lone copper adatom at a B step on Cu(111) whose edge has cobalt in every second site
functional: transition-state theory on RPBE with PBEsol's prefactor
remark: the same calculation in r2SCAN+rVV10 missed its lab check on barriers; the added element's arrangement is assumed
periphery-diffusion hopping rate per path along the foot of the step at 25 °C: 1.6e+07 s⁻¹
periphery-diffusion hopping rate per path along the foot of the step at 100 °C: 1.7e+08 s⁻¹
periphery-diffusion hopping rate per path along the foot of the step at 250 °C: 2.6e+09 s⁻¹
periphery-diffusion hopping rate per path along the foot of the step at 400 °C: 1.2e+10 s⁻¹